Simulation summary

* Al_Si in the vicinity of the SiO2/Si(001) interface, 3.6 Å into the Si from interface 1: HSE (remark: one site in one model; one charge is only metastable; this method missed its lab check) +1/0 CTL with respect to the VBM of Si -0.15 eV
* vacant N site with O introduced at the defect near the boundary between Si2N2O and (001)-oriented Si, 0.2 Å into the Si from interface 1: TASK (remark: one site in one model; one charge is only metastable; includes a wider rearrangement of the stack; the same calculation in HSE06 missed its lab check) 0/-1 CTL with respect to the VBM of Si 1.01 eV
* V_O–OH complex near the Si4O5N2/Si(001) interface, 0.3 Å into the amorphous Si4O5N2 from interface 1: HSE (remark: one site in one model; a lower structure may be missing; its depth differs with its charge; this method missed its lab check) 0/-1 CTL with respect to the VBM of Si 0.92 eV
* V_N–OH complex near the Si3N4/Si(001) interface, 0.1 Å into the Si from interface 1: r²SCAN (remark: one site in one model; a metastable level in HSE06; the passivant doesn't stay bonded at the defect; the same calculation in HSE06 missed its lab check) +2/+1 CTL with respect to the VBM of Si 0.04 eV